Calculated properties

Within evGW@r2SCAN, HgSr2O2Cl2 [C2/m, #12] is found to have a computed direct gap Eg,dir of 6.842 eV.

ZnCo4Sc [F-43m, #216] (+3% uniaxial strain parallel to [111]) was studied in r2SCAN, where its electronic DOS in a window of about ±0.2 eV centered on the Fermi energy equals 0.917 states/eV per atom, its spin polarization P close to the Fermi level equals -51.37 %, its largest local magnetic moment (spin contribution) equals 1.767 Bohr magnetons, its energy relative to the unstrained structure equals 4.645 meV/atom and its axial stress under uniaxial loading (tensile positive) equals 4.172 GPa.

Within r2SCAN, Cd3SeS2 [Cmc21, #36] is found to have a theoretical density of 5.016 g/cm3, an avg. NN distance rNN of 2.564 Å, a cell parameter a of 12.67 Å, a length of lattice vector b of 7.310 Å, a c lattice constant of 6.867 Å and a mean interatomic distance between sulfur and its 4 nearest neighbouring atoms of 2.548 Å.

Within PET-OMAD-S (machine-learned potential), In2SSe2 [Cm, #8] is found to have a lowest zone-center optical phonon frequency (negative if imaginary) of 28.13 cm-1.

Within PBEsol, L21 InAu2Ti is found to have an enthalpy of formation of -0.34 eV per atom.

NbWMoFe [Imm2] was studied in PBEsol, where its volume per atom equals 14.7 Å^3/atom.

Within MACE-MPA-0 (machine-learned potential), AuNiTe [P4/nmm, #129] is found to have a Hill shear modulus of 12.56 GPa, a Hill Young's modulus EH of 35.64 GPa, an elastic stiffness c11 of 95.96 GPa, an elastic stiffness c12 of 57.52 GPa, an elastic stiffness c13 of 59.95 GPa and an elastic stiffness c33 of 117.2 GPa.

Within PBEsol, Au3PSe4 [Pmn21, #31] is found to have a volume per atom of 23.2 Å^3/atom.

K4STe [R-3m] was studied in HSE06, where its electron effective mass m* equals 0.34 m_e.

ZnAg3 [Pm-3m] was studied in rVV10, where its electronic DOS in a window of about ±0.2 eV centered on the Fermi energy equals 0.280 states/eV per atom and its mean carrier speed at the Fermi energy equals 12.30 10⁵ m/s.

Within HSE06, InCo2Hf [Fm-3m, #225] (remark: doubtful; without LO-TO splitting) is found to have a highest-frequency Γ mode without LO–TO splitting of 199 cm-1.

C4F12P2 [P-1, #2] was studied in r2SCAN+D3(BJ) (remark: doubtful), where its orientationally averaged effective hole mass (harmonic average) equals 3.065 m_e.